Calculated properties

* ordered Hg0.4Zn0.6S0.6Se0.4 (R3m): r²SCAN a 3.992 Å, lattice parameter c 50.39 Å
* intermetallic MoAl5 (C2/c), Sb substitutional on Mo (SbMo), sublattice concentration 1/6: r²SCAN ΔE_sub 4.71 eV